First-principles data

| formula | symmetry | system | theory | remark | result |
|---|---|---|---|---|---|
| hexagonal Zn6Ba2Ge3 | P-62m | (10-10) facet | r2SCAN | on (10−10), N next to Ba, H to Ba and Ge | DFT-r2SCAN reaction barrier for NH3 dissociation from the adsorbed molecular precursor 1.17 eV; r2SCAN activation energy for NH3 dissociation from the gas phase 0.41 eV; energy of the NH3 dissociation transition state with the r2SCAN functional 0.408 eV |
| SrInGeH | P3m1 | - | r2SCAN | - | calculated energy band gap 0.8 eV |